Calculated properties

1. near-interface Si dangling-bond defect (two Ge neighbors, one O neighbor) in HfO₂/SiO₂/strained Si₀.₇₅Ge₀.₂₅(001) (lattice-matched in plane to Si), 0.4 Å into the Si0.75Ge0.25 from interface 4, the lower (001) face of Si0.75Ge0.25 against SiO2, total charge 0, reaction: Si-H + H′2 → Si-H′ + HH′: HSE06 hybrid DFT (remark: one path at one site in one model; this method missed its lab check) reverse energy barrier 2.34 eV